Formula & Space group & System & Functional & D(E) averaged from about 0.4 eV below to about 0.4 eV above EF [states/eV per atom] \\
\hline
NiPtRhW & I-4m2 & point defect Ni_W^{×}, 32-site supercell & LDA & 0.888 \\
Au4Mg2Sn & C2/m & point defect Vac_Sn^{×}, 42-site supercell & HSE06 & 0.260 \\
BiPd6Ti & P4/mmm & point defect Ti_Bi^{×}, 32-site supercell & v2-sregTM & 0.471 \\
Ca2La2Ru & P4/mmm & point defect C_i^{×}, 30-site supercell & r2SCAN & 0.838 \\